{"compound": "(100) L12 Pt3Sn surface", "system": "a half layer of PtSn termination above 2 Pt", "method": "r2SCAN meta-GGA", "surface energy per unit area [J m-2]": 1.70}
{"compound": "(103) tetragonal Ru2Al3 surface", "space_group": "I4/mmm", "system": "Al termination above Ru", "method": "r2SCAN meta-GGA", "surface energy per unit area [J m-2]": 2.52}
{"compound": "(110) tetragonal Mg4RhCu surface", "space_group": "I422", "system": "a half layer of Mg termination above Mg", "method": "r2SCAN meta-GGA", "surface energy per unit area [J m-2]": 1.19}
{"compound": "(101) orthorhombic Mg2OS surface", "space_group": "Pmmn", "system": "S termination above MgO", "method": "r2SCAN meta-GGA", "surface energy per unit area [J m-2]": 1.02}
{"compound": "(11-22) hexagonal Fe2(SeO3)3 surface", "space_group": "P63/m", "system": "O (out of SeO) termination above 2 O (out of 3 O), SeO, 2 Fe (out of Fe2SeO), SeO (out of Fe2SeO), O (out of 3 O), Se (out of SeO) and O", "method": "r2SCAN+U", "surface energy per unit area [J m-2]": 0.33}
{"compound": "(101) tetragonal Pd2Be surface", "space_group": "I4/mmm", "system": "a half layer of Be termination above Pd", "method": "r2SCAN meta-GGA", "surface energy per unit area [J m-2]": 1.91}
{"compound": "(001) tetragonal ordered CuIn0.5Ga0.5Te2 surface", "space_group": "I-42m", "system": "a half layer of Cu termination above 2 Te", "method": "r2SCAN+rVV10", "surface energy per unit area [J m-2]": 0.44}
{"compound": "(010) orthorhombic KP surface", "space_group": "P212121", "system": "K termination above P and K", "method": "r2SCAN+rVV10", "surface energy per unit area [J m-2]": 0.37}